{"formula": "HgNa₂Se₂", "sg": "I4/mmm, #139", "case": "-1.6% biaxial strain parallel to (001)", "xc": "DFT-PBEsol", "static dielectric constant": 8}
{"formula": "MgSe₄Zn₃", "sg": "P4̄3m, #215", "xc": "DFT-r2SCAN", "static dielectric constant": 9}
{"formula": "Ra2YSbO6", "sg": "Immm", "case": "on the lattice of Ra2YBiO6", "xc": "DFT-r2SCAN", "static dielectric constant": 23}
{"formula": "Ge2TeS2", "sg": "Cc", "xc": "DFT-r2SCAN", "static dielectric constant": 8}
{"formula": "AgScSe₂", "sg": "R3m, #160", "case": "uniaxial strain ∥ [0001]: -1.5%", "xc": "DFT-PBEsol", "static dielectric constant": 19}
{"formula": "β-GeO₈P₂Sr", "case": "uniaxial strain ∥ [010]: +0.5%", "xc": "DFT-r2SCAN", "static dielectric constant": 11}
{"formula": "SrAl2O4", "sg": "Pnma", "case": "at 2.5 GPa", "xc": "DFT-r2SCAN", "static dielectric constant": 12}
{"formula": "BeS₃Se₂Zn₄", "sg": "R3m, #160", "xc": "DFT-PBEsol", "static dielectric constant": 9}
{"formula": "Al₅As₂P₃", "sg": "R3m, #160", "case": "+0.75% biaxial strain parallel to (0001)", "xc": "DFT-r2SCAN", "static dielectric constant": 10}
{"formula": "BeMg₃Se₄", "sg": "I4̄2m, #121", "case": "lattice fixed to that of BeMg₃S₄", "xc": "DFT-PBEsol", "static dielectric constant": 7}
{"formula": "Ba₂PbSe₄Sr", "sg": "P2/m, #10", "xc": "DFT-PBEsol", "static dielectric constant": 20}
{"formula": "CuInS₄Sn", "sg": "I4̄, #82", "xc": "DFT-r2SCAN", "remark": "doubtful", "static dielectric constant": 10}
{"formula": "AgCl₂Cs", "sg": "P4/nmm, #129", "xc": "DFT-r2SCAN", "static dielectric constant": 8}
{"formula": "orthorhombic BaSi₂", "sg": "Pnma, #62", "case": "+0.8% biaxial strain parallel to (010)", "xc": "DFT-PBEsol", "remark": "doubtful", "static dielectric constant": 20}
{"formula": "AlNbO₆Sr₂", "sg": "I4/m, #87", "measured": "SrAl0.5Nb0.5O3 (alloy, cubic perovskite, Fm-3m): static permittivity = 18.7 (90 K, at 10 kHz)", "xc": "DFT-r2SCAN", "remark": "doubtful", "static dielectric constant": 26}
{"formula": "monoclinic BaCO3", "sg": "P21/m", "case": "at 12 GPa", "measured": "BaCO3 (phase not stated) at ambient pressure: static permittivity = 8.53 (291 K, at 0.2 MHz)", "xc": "DFT-r2SCAN", "static dielectric constant": 8}